According to HSE06 hybrid DFT, tetragonal Cs2ZnF5 (space group P4/mmm) has a bulk modulus B of 21 GPa.

According to HSE06 hybrid DFT, tetragonal ordered AlP0.25Sb0.75 (space group I-42m) has a V/N of 27 A^3/atom.

According to GGA-PBEsol, monoclinic Ti2Al5 (space group C2/m) has a density of states within about 0.2 eV of the Fermi energy of 0.627 states/eV per atom.

At the r2SCAN meta-GGA level, triclinic ordered CsSnTe2.5S0.5 (space group P1) shows a V/N of 42 A^3/atom.

According to DFT-LDA, trigonal LuSc2S3 (space group P-3m1) has a V/N of 17 A^3/atom.

At the PBEsol+D3(BJ) level, rhombohedral In3Al4P7 (space group R3m) shows a V/N of 22 A^3/atom.

According to GGA-PBEsol, monoclinic Ca2HfSnO6 (space group C2/m) (remark: without LO-TO splitting) has a highest phonon wavenumber at q = 0 (without LO–TO splitting) of 767 cm-1.

According to GGA-PBEsol, tetragonal SrCuPtGe2 (space group I-4m2) (remark: without LO-TO splitting) has a highest phonon wavenumber at q = 0 (without LO–TO splitting) of 213 cm-1.

According to DD-RSH-CAM, orthorhombic K2Li2SnTe4 (space group C222) has a computed direct band gap of 2.272 eV.

According to GFN1-xTB (tight binding), orthorhombic GeSi5 (space group Imm2) (uniaxial strain ε = +2% along [001]) has a V/N of 23 A^3/atom.

According to vdW-DF3-opt1, trigonal LiGeP (space group P3m1) has an electron effective mass of 0.37 mₑ.

At the PET-OMAD-S (machine-learned potential) level, cubic RuPt7 (space group Fm-3m) shows a shear modulus (VRH average) of 78.68 GPa, a Young's modulus E in the Hill approximation of 215.8 GPa, a c11 of 352.0 GPa, a c12 of 243.5 GPa, a c44 of 100.9 GPa and an isotropic Poisson ratio (VRH) of 0.371.

According to r2SCAN meta-GGA, rhombohedral Cu3TaSe3Te (space group R3m) has a computed E_gap of 1.6 eV.

According to r2SCAN meta-GGA, CuAu-I Ga0.5Al0.5As (pressure: 4 GPa) (remark: doubtful: two programs disagree under PBEsol) has a c-axis lattice thermal conductivity at 300 K of 46.27 W m⁻¹ K⁻¹. In the lab, Ga0.5Al0.5As (alloy, F-43m) at ambient pressure shows a thermal conductivity of 11 W/(m K) (alloy).

At the HSE06 hybrid DFT level, Pb5SSe3Te (space group R3m) shows a computed direct band gap of 0.850 eV.

At the r2SCAN meta-GGA level, tetragonal SrTiN2 (space group P4/nmm) shows a min. optical phonon freq. at Γ (imag. as negative) of 113.2 cm-1, a directionally averaged lattice thermal conductivity κL at 300 K of 11.22 W m⁻¹ K⁻¹, a lattice thermal conductivity κ⊥ (normal to c) at 300 K of 11.72 W m⁻¹ K⁻¹, a c-axis lattice thermal conductivity at 300 K of 10.24 W m⁻¹ K⁻¹ and an average κL at 300 K (isotopically pure) of 11.31 W m⁻¹ K⁻¹.

According to r2SCAN meta-GGA, hexagonal InVSe2 (space group P-6m2) (shear strain of +1.5% between the [0001] and [1-100] directions) has a mean nearest-neighbour (NN) spacing of 2.594 Å, a minimum first-shell coordination distance d_min of Se of 2.468 Å and a maximum first-shell bond length around selenium of 2.471 Å.

At the GGA-PBEsol level, tetragonal Fe4Pd6ZnAg (space group I4/mmm) shows a ΔHf of -0.1 eV per atom.

At the r2SCAN meta-GGA level, monoclinic CaFeS2O8 (space group C2/m) shows a total magnetic moment per atom of 0.3 μB per atom.

At the GGA-PBEsol level, monoclinic ordered Cs0.5Na0.5NbO3 (space group Pm) (remark: doubtful: it relaxed to a cell whose proportions differ from the given one's by over 8%) shows a bulk modulus B of 61 GPa.

At the DFT-LDA level, hexagonal CaAuAs (space group P63mc) shows a shear modulus (VRH average) of 36.21 GPa, a Young's modulus E in the Hill approximation of 92.74 GPa, a c11 of 174.3 GPa, a c12 of 97.32 GPa, a c13 of 35.28 GPa and a c33 of 64.22 GPa.

According to GGA-PBEsol, orthorhombic Ta2CoP (space group Amm2) has an isotropic Poisson ratio (VRH) of 0.346, a polycrystalline P-wave velocity of 5.241 km/s, a vt (polycrystal) of 2.542 km/s and an elastic-constant Debye temperature TD of 352.8 K.

At the GGA-PBEsol level, orthorhombic W2IrCo (space group Pmmm) shows a min. optical phonon freq. at Γ (imag. as negative) of 93.97 cm-1, a λe-ph of 0.333 and an electron mean free path at 300 K of 10.42 nm.

At the GGA-PBEsol level, tetragonal Ti2GaSn (space group I-4m2) (remark: without LO-TO splitting) shows a highest phonon wavenumber at q = 0 (without LO–TO splitting) of 299 cm-1.